## a-SiO₂ slab with 4.1 surface OH per nm², reaction [C4H9O3P]H* + Hf(OtBu)4 → [C4H9O3P]Hf(OtBu)3* + tBuOH (Hf(OtBu)4 = tetrakis(tert-butoxo)hafnium) at a full inhibitor layer of butylphosphonic acid (bound by BuPO3H2 + OH* → PC4H10O3* + H2O; 3.4 per nm²), surface cell area 1.45 nm², p = 10 Pa
transition-state theory on r2SCAN+rVV10 results
remark: not checked against measurements; crowded by its periodic images; from a constrained structure, not a true saddle; one patch of a glass that a learned potential made; the slab has a lower form; the top may be a constrained point on the way into the layer; with estimated vibrations
Arrhenius activation energy referenced to the adsorbed state at 250 °C: 0.37 eV
log10 of the frequency factor for reaction of the adsorbed molecule in s⁻¹ at 250 °C: 8.7
log10 of the rate constant from the adsorbed state in s⁻¹ at 250 °C: 5.2